First-principles data

[DD-RSH-CAM] zincblende InP, Ir on the In site: max. stable charge state q = 2 e, minimum stable charge state = -1 e
[r²SCAN+rVV10] Ru6 adsorbed on NH₂-terminated α-cristobalite SiO₂(101) with 4.9 groups per nm², lowest-energy 3D or upright configuration (remark: may include a change of the surface itself; the surface is metastable, as it has a lower form): minimum Ru-Ru interatomic distance in the cluster = 2.24 Å, nearest-neighbor distance to a surface N atom = 2.21 Å, Q_Bader of the cluster = -0.15 e, net Hirshfeld spin moment of the cluster = 3.9 Bohr magnetons, cluster–substrate binding energy excluding the relaxation of the detached cluster (positive = bound) = 3.44 eV
[r²SCAN] amorphous InGaZnO4 of low density (5.53 g/cm³), O atom (bonded to 1 In, 1 Ga and 1 Zn; 2.38 Å from the defect) at interstitial H (charge +1; as a hydroxyl; nearest metals Ga at 2.3 Å, Zn at 2.6 Å, Zn at 2.9 Å, Zn at 3.6 Å and Zn at 3.6 Å) (remark: not checked against measurements; a learned potential made the glass; includes a lasting rearrangement of the glass; without the cell's charged background, about 0.2 eV higher per unit of positive charge; with the core hole its sign may differ): O 1s binding energy shift in the initial-state approximation, relative to the O mean in the pristine film = -0.03 eV, O 1s binding energy shift in the initial-state approximation, relative to the same atom without the defect = 0.23 eV
[ωB97M-V//ωB97X-D3(BJ)] the gas-phase dissociation SbI → Sb + I (remark: not checked against measurements): BDE(0 K) = 2.01 eV